First-principles data

manganese segregated at the Ir(111)∥TiN(001) coincidence interface, 1.02 nm² of interface per solute atom, surface cell ratio 16:11, relative rotation 4.3°, residual TiN strain 3.6% / 0.3% by GGA-PBEsol (remark: the same calculation in r2SCAN missed its lab check; an idealized interface, with no sites tried inside the TiN) => solute-induced change in the work of separation per solute atom in the Rice-Wang model, solute on the TiN side after fracture (negative = embrittling) 3.23 eV